Compound & System & Functional & Remark & E_a for desorption of the gaseous product (Arrhenius, 250 °C) [eV] & log10 of the desorption rate constant of the gaseous product in s⁻¹ at 250 °C \\
\hline
methylated amorphous SiO2 as a model for SiOCH, with 2.8 Si–CH3 nm⁻² and 1.4 OH nm⁻² & reaction O-H* + Hf(NMe2)4 → O-Hf(NMe2)3* + HNMe2 (Hf(NMe2)4 = tetrakis(dimethylamido)hafnium) at a full inhibitor layer of bis(dimethylamino)dimethylsilane (bound by SiMe2(NMe2)2 + H* → SiC4H12N* + C2H7N; 0.7 per nm²), 1.45 nm² supercell, gas pressure 10 Pa & transition-state theory on rev-vdW-DF2//r2SCAN+rVV10 & not checked against measurements; one patch of a glass that a learned potential made; the slab may have a lower form; with estimated vibrations & 0.54 & 12.5 \\